Ni2WCu (P4/mmm); vdW-DF-C09; enthalpy of formation 0.0 eV/atom
TiZr<sub>2</sub>Al (I4/mmm, No. 139); r²SCAN; enthalpy of formation -0.3 eV/atom
B19 VPt (Pmma); SCAN (remark: doubtful: it includes the strain energy of another functional's geometry); enthalpy of formation -0.8 eV/atom
Y2Ti2SiGe (Imma); r²SCAN+SOC; enthalpy of formation -0.8 eV/atom